Calculations on Cd2OTe (I-42d) with PBEsol yield a mean atomic volume of 23.1 Å³ per atom.
With PBEsol+SOC, we obtain for EuRbO2 (R-3m) a net magnetic moment μ of 1.49 μB per atom.
With SevenNet-l3i5 (machine-learned potential), we obtain for HfTiN (P2/m) a Voigt–Reuss–Hill shear modulus of 55.94 GPa, a modulus of elasticity (Hill average) of 151.2 GPa, a maximum zone-centre phonon frequency ω_max of the modelled cell of 483.6 cm^-1, a ν (Hill average) of 0.351, a polycrystalline longitudinal elastic wave velocity v_l of 5.109 km s⁻¹ and a polycrystalline transverse sound velocity of 2.447 km s⁻¹.
Calculations on CdMgTe2 (P4/mmm) with TM yield a DOS near E_F (about ±0.4 eV) of 0.315 states/eV per atom.
Calculations on ZnSiAsP (P-4) (2 + 2 superlattice) with DD-r2SCANH yield a calculated E_gap of 1.87 eV.
Calculations on Cd2Pd3Ni3 (P-3m1) ((2,2) superlattice) with rev-vdW-DF2 yield a net magnetic moment μ of 0.22 μB per atom.
Calculations on Al5Co6Ge (Cmmm) with r2SCAN yield a DOS near E_F (about ±0.4 eV) of 0.405 states/eV per atom, a DOS spin polarization near E_F of 47.76 % and a largest single-site spin moment (m_max) of 0.522 Bohr magnetons.
With PBEsol, we obtain for aluminum monotelluride (P63/mmc) a ΔH_f of -0.22 eV/atom.